CdCu$_{3}$O$_{4}$ in Pm, at 5 GPa by PW91+U -> density of states at the Fermi level 0.505 states/eV per atom
ZrTiSe4, sheet, +0.8% biaxial strain in its plane by DFT (PBE) -> density of states at the Fermi level 0.094 states/eV per atom, energy relative to the unstrained cell 1.081 meV/atom, mean in-plane stress, positive in tension 0.553 N/m
TaS$_{2}$ (tantalum disulfide), atomically thin sheet by DFT (r2SCAN) -> density of states at the Fermi level 0.531 states/eV per atom
SrZrFe$_{4}$ in F$\bar{4}$3m, at 4 GPa by revPBE -> density of states at the Fermi level 1.471 states/eV per atom, spin polarisation near the Fermi level -26.99 %, largest spin moment on one atom 2.037 μB
IrSe$_{2}$ (iridium diselenide) in P$\bar{3}$m1, +2.4% biaxial strain in the (0001) plane by PBE+D3(BJ) -> density of states at the Fermi level 0.660 states/eV per atom, mean Fermi velocity 3.985 10⁵ m/s, energy relative to the unstrained cell 13.80 meV/atom, mean in-plane stress, positive in tension 4.610 GPa
FeCo$_{2}$Ni$_{3}$ in C2/m, at 5 GPa by DFT (PBEsol) -> density of states at the Fermi level 1.050 states/eV per atom, spin polarisation near the Fermi level -70.72 %, largest spin moment on one atom 2.604 μB
InGaAsSb in R3m, +3% biaxial strain in the (10-10) plane by DFT (PBEsol) -> density of states at the Fermi level 0.115 states/eV per atom, energy relative to the unstrained cell 13.73 meV/atom, mean in-plane stress, positive in tension 2.511 GPa
TiNbO$_{4}$ in I$\bar{4}$m2 by rSCAN -> density of states at the Fermi level 0.464 states/eV per atom, spin polarisation near the Fermi level 76.94 %, largest spin moment on one atom 0.419 μB
Au$_{3}$Ag$_{3}$Sn$_{2}$ in Pm, on the lattice of Au3Cu3Sn2 by DFT (PBEsol) -> density of states at the Fermi level 0.241 states/eV per atom
1T-chromium ditelluride in P$\bar{3}$m1, on the lattice of RhTe2 by DFT (PBE) -> density of states at the Fermi level 0.592 states/eV per atom, mean Fermi velocity 5.320 10⁵ m/s, spin polarisation near the Fermi level 15.06 %, largest spin moment on one atom 3.406 μB
Nb2SC in Imm2 by PW91 -> density of states at the Fermi level 0.217 states/eV per atom, mean Fermi velocity 3.173 10⁵ m/s
body-centered cubic molybdenum by revPBE -> density of states at the Fermi level 0.600 states/eV per atom, mean Fermi velocity 7.949 10⁵ m/s, shear modulus (Hill average) 119.9 GPa, Young's modulus (Hill average) 311.5 GPa, elastic constant C11 457.4 GPa, elastic constant C12 159.0 GPa; vs experiment: shear modulus 125.6 GPa (bcc, polycrystal, 298 K), Young's modulus 324 GPa (bcc, 298 K), C11 463.7 GPa (bcc, 298 K), C12 176 GPa (bcc, single crystal, 298 K)
LiAg$_{3}$ in P6$_{3}$/mmc, +3% biaxial strain in the (0001) plane by DFT (PBE) -> density of states at the Fermi level 0.293 states/eV per atom, energy relative to the unstrained cell 11.94 meV/atom, mean in-plane stress, positive in tension 3.429 GPa
Hf$_{5}$CN$_{4}$ in I4/m by revTPSS -> density of states at the Fermi level 0.245 states/eV per atom
RuWO$_{5}$ in Amm2, +1.5% biaxial strain in the (100) plane by DFT (PBEsol) -> density of states at the Fermi level 0.226 states/eV per atom, mean in-plane stress, positive in tension 7.270 GPa
Pb$_{2}$CGe in P$\bar{4}$m2 by DFT (r2SCAN) -> density of states at the Fermi level 0.265 states/eV per atom, mean Fermi velocity 4.394 10⁵ m/s
Sr$_{2}$Mn$_{2}$ZnAs$_{3}$ in I4mm by DFT (r2SCAN) (remark: not the ground state) -> density of states at the Fermi level 0.418 states/eV per atom, spin polarisation near the Fermi level -12.77 %, largest spin moment on one atom 3.300 μB
Gd$_{2}$MnCoPb$_{2}$ in P$\bar{4}$m2 by DFT (r2SCAN) -> density of states at the Fermi level 0.613 states/eV per atom, spin polarisation near the Fermi level -50.42 %, largest spin moment on one atom 7.074 μB
Sn$_{2}$Si$_{3}$Ge$_{4}$C in P3m1, at 4 GPa by DFT (PBE) (remark: doubtful: the k-mesh, or the interpolation on it, may be too coarse) -> density of states at the Fermi level 0.264 states/eV per atom
ZnSnN2 in P-6m2 by optB86b-vdW -> density of states at the Fermi level 0.288 states/eV per atom
KAu$_{5}$ in P6/mmm by WC -> density of states at the Fermi level 0.240 states/eV per atom
Fe$_{2}$Cu$_{2}$InAl in P$\bar{6}$m2, at 10 GPa by revTPSS -> density of states at the Fermi level 0.966 states/eV per atom, spin polarisation near the Fermi level -66.34 %, largest spin moment on one atom 2.322 μB
Cd$_{2}$BiBr in P$\bar{6}$m2 by DFT (PBE) -> density of states at the Fermi level 0.490 states/eV per atom, mean Fermi velocity 5.495 10⁵ m/s
Al$_{3}$In in I4/mmm by DFT (PBE) -> density of states at the Fermi level 0.449 states/eV per atom, mean Fermi velocity 14.14 10⁵ m/s
PbSn$_{9}$ in C2 by DFT (r2SCAN) -> density of states at the Fermi level 0.413 states/eV per atom
fcc germanium by DFT (PBE) -> density of states at the Fermi level 0.474 states/eV per atom, mean Fermi velocity 15.40 10⁵ m/s, elastic constant C11 58.57 GPa, elastic constant C12 62.94 GPa, elastic constant C44 15.74 GPa
TiTa in Pm$\bar{3}$m by revPBE -> density of states at the Fermi level 2.099 states/eV per atom, mean Fermi velocity 3.650 10⁵ m/s
layered LiTiO$_{2}$, +1.6% uniaxial strain along [1-100] by DFT (PBE) -> density of states at the Fermi level 0.404 states/eV per atom, mean Fermi velocity 4.231 10⁵ m/s, uniaxial stress, positive in tension 3.996 GPa
TiWAl in P-6m2, at 2.5 GPa by DFT (PBE) -> density of states at the Fermi level 0.448 states/eV per atom, mean Fermi velocity 5.023 10⁵ m/s
GaAs (gallium arsenide) in P6$_{3}$/mmc by DFT (r2SCAN) -> density of states at the Fermi level 0.380 states/eV per atom
fcc nickel by DFT (LDA) -> density of states at the Fermi level 1.633 states/eV per atom, mean Fermi velocity 2.981 10⁵ m/s, spin polarisation near the Fermi level -80.61 %, shear modulus (Hill average) 114.9 GPa, Young's modulus (Hill average) 299.4 GPa, elastic constant C11 347.4 GPa; vs experiment: shear modulus 76 GPa (fcc), Young's modulus 200 GPa (fcc, 298 K), C11 250.8 GPa (fcc, single crystal, 300 K, adiabatic)
Si$_{4}$Ge$_{3}$C in P$\bar{4}$3m, -3% biaxial strain in the (001) plane by r2SCAN+rVV10 -> density of states at the Fermi level 0.036 states/eV per atom, energy relative to the unstrained cell 21.60 meV/atom, mean in-plane stress, positive in tension -6.670 GPa